Calculated properties

Compound; Symmetry; Functional; Reflectance (450 nm) [%]; Reflectance (550 nm) [%]; Reflectance (633 nm) [%]; Reflectance (650 nm) [%]
Co2VPaH6; R-3m, No. 166; r2SCAN meta-GGA; 44; 47; 44; 45